DFT results

formula & space group & functional & real dielectric function ε_1(633 nm) & imaginary part of the dielectric function at 633 nm \\
\hline
ZnCo2C & R-3m, #166 & DFT (r2SCAN) & 6.5 & 15 \\
SnAl3In2Sr5 & P-6m2, #187 & DFT (r2SCAN) & 0.36 & 19 \\
Ni2SrGeAs & I4mm, #107 & DFT (r2SCAN) & 0.46 & 15 \\
Pu2AsS & R-3m, #166 & DFT (r2SCAN) & 2.4 & 8.5 \\
SnGaHf4C2 & P-6m2, #187 & DFT (r2SCAN) & -0.70 & 18 \\
Sn2ZnCuBa2 & P-6m2, #187 & DFT (r2SCAN) & -4.1 & 9.5 \\
La6P5Te & C2/m, #12 & r²SCAN+rVV10 & 9.4 & 7.4 \\
La2Ni4PdGe3 & P-4m2 & DFT (r2SCAN) & -4.3 & 17 \\
SnPd5Mn & P4/mmm, #123 & DFT (r2SCAN) & -2.5 & 24 \\
TiNb2Al2 & P4/mbm & DFT (r2SCAN) & 5.8 & 17 \\
Ga12AuY4 & Im-3m, #229 & DFT (r2SCAN) & -9.5 & 32 \\
In2Co3V & P4/mmm, #123 & DFT (r2SCAN) & 7.5 & 23 \\